Computed values

Formula  Method  Remark  Reaction energy relative to isolated adsorbed species, without coadsorbate interactions [eV]
CHCHCHCHC* → CCHCHCHC* + H* on Ru(10$\bar{1}$1)  r²SCAN+rVV10//rev-vdW-DF2  not checked against measurements  -0.36